DFT results

According to r2SCAN+rVV10, beta-rhenium tetrachloride has an a-axis electron effective mass of 10 m0 and a conduction-band effective mass normal to the (001) plane of 27 m0.
At the r2SCAN meta-GGA level, CaMgP2O7 (calcium magnesium pyrophosphate) (space group P-1) shows a conduction-band effective mass at 18° from the normal to the (001) plane of 0.47 m0, an electron effective mass along an axis tilted 18 degrees from [110] of 0.51 m0 and an electron effective mass along an axis tilted 15 degrees from [1−1−1] of 0.56 m0.
According to r2SCAN meta-GGA, hexagonal rubidium hexafluorogermanate (space group P6_3mc) has a conduction-band effective mass parallel to the ab plane of 0.62 m0 and an electron effective mass along the c axis of 0.63 m0.
According to r2SCAN meta-GGA, UCaNa2S4 (space group I-4m2) has a conduction-band effective mass parallel to the ab plane of 4.6 m0 and an electron effective mass along the c axis of 10 m0.
At the r2SCAN+rVV10 level, ordered Hg0.25Cd0.75Te (space group I-42m) shows a conduction-band effective mass parallel to the ab plane of 0.072 m0 and an electron effective mass along the c axis of 0.074 m0.
At the r2SCAN meta-GGA level, Ti2Li3NaO6 (space group C2/m) shows an electron effective mass along a direction 4° from [100] of 1.9 m0, an electron effective mass along [010] of 3.2 m0 and a conduction-band effective mass at 4° from the normal to the (001) plane of 5.0 m0.
According to r2SCAN+rVV10, anti-K2NiF4-type K4OBr2 has a conduction-band effective mass parallel to the ab plane of 0.41 m0 and an electron effective mass along the c axis of 0.47 m0.
According to r2SCAN+U, CaNiMoO(PO4)2 (space group Pnma) has an electron effective mass along [010] of 11 m0, an a-axis electron effective mass of 33 m0 and an electron effective mass along the c axis of 43 m0.
According to r2SCAN+U, CoCO3 (space group R-3c) has a conduction-band effective mass parallel to the ab plane of 2.9 m0 and an electron effective mass along the c axis of 4.2 m0.
According to r2SCAN+U, CoSb2O6 (cobalt antimonate) (space group P-31m) has a conduction-band effective mass parallel to the ab plane of 0.29 m0 and an electron effective mass along the c axis of 0.35 m0.
At the r2SCAN+rVV10 level, Ba8Sb5Cl (space group I-4) shows a conduction-band effective mass parallel to the ab plane of 1.2 m0 and an electron effective mass along the c axis of 0.29 m0.
At the r2SCAN+rVV10 level, C38H38O2 (space group P-1) shows an electron effective mass along a direction 4° from [100] of 1.4 m0 and an effective electron mass at 4° to the b* axis of 13 m0.
At the r2SCAN+rVV10 level, ordered Hg0.5Zn0.5Te (space group Pmc2_1) shows an electron effective mass along the c axis of 0.057 m0, an a-axis electron effective mass of 0.061 m0 and an electron effective mass along [010] of 0.065 m0.
According to r2SCAN meta-GGA, orthorhombic ytterbium orthoaluminate has an electron effective mass along [010] of 14 m0, an electron effective mass along the c axis of 25 m0 and an a-axis electron effective mass of 26 m0.
According to r2SCAN+rVV10, RbPtPaTe3 (space group Cmcm) has an a-axis electron effective mass of 6.3 m0.
At the r2SCAN meta-GGA level, KCe2PaO8 (space group P2/m) shows an electron effective mass along [010] of 9.2 m0, an electron effective mass perpendicular to the bc plane of 27 m0 and an electron effective mass along the c axis of 32 m0.